{"compound": "adsorbate-free W(110)", "system": "surface W atom (bonded to 10 W, and to C of the adsorbate; level with the adsorbate-free surface's top heavy atom) beside intact adsorbed acetic acid, surface concentration Γ = 0.88 nm⁻²", "method": "RPBE ΔSCF on r2SCAN+rVV10 geometries", "remark": "its lab check passed, but had no case like this; at best metastable, as a reacted form is lower", "W 4f7/2 core-level binding energy (CLBE, Fermi-level reference, aligned to one measured peak) [eV]": 31.12, "W 4f7/2 core-level shift with respect to the substrate line [eV]": -0.27}